Computed values

a Ge vacancy near the interface of SiO2 on relaxed Si0.75Ge0.25(001), 7.9 Å into the Si0.75Ge0.25 from interface 1, at a site bonded to 1 Ge + 3 Si by TASK (remark: one site in one model; the same calculation in HSE06 missed its lab check) → (0/-1) charge transition level above the VBM of Si0.75Ge0.25 0.23 eV
α-cristobalite SiO2 (101) with silanol number α_OH = 4.9 nm⁻² (single silanols), N atom (in C10H18HfNO; bonded to 2 C and Hf) of the adsorbed product of the step O-Hf(C5H5)(NMe2)2* + iPrOH → O-Hf(C5H5)(NMe2)(OiPr)* + HNMe2 (earlier: HfCp(NMe2)3 binds at O-H and loses NMe2 as HNMe2), surface coverage 0.61 nm⁻² by r2SCAN on r2SCAN+rVV10 geometries (remark: the product may have lower forms) → initial-state Bader charge of N (no core hole) -1.28 e, N Bader charge (core-hole state, incl. hole charge) -1.20 e, screening electrons gained by the adsorbate with the core hole (Bader count, which overstates charge transfer) 0.10
amorphous 1:4:1 indium-gallium-zinc oxide, In atom (bonded to 5 O; 3.36 Å from the defect) at an O vacancy (charge 0; the missing O was bonded to 1 In and 2 Ga; nearest metals Ga at 1.3 Å, Ga at 1.6 Å, In at 2.2 Å, In at 3.4 Å and Ga at 3.4 Å) by DFT-r2SCAN (remark: such values missed their lab check, which had only other elements; a learned potential made the glass) → ¹¹⁵In NMR quadrupolar coupling parameter C_Q 238 MHz, electric-field-gradient (EFG) asymmetry η 0.62
Si (Fd-3m, No. 227), under [111] uniaxial tensile stress by DFT-r2SCAN → σ_true (tension, ε = 1%) 1.91 GPa, σ_true (tension, ε = 2.5%) 4.69 GPa, σ_true (tension, ε = 5%) 9.03 GPa, σ_true (tension, ε = 7.5%) 12.9 GPa, σ_true (tension, ε = 10%) 16.2 GPa, σ_true (tension, ε = 12.5%) 18.8 GPa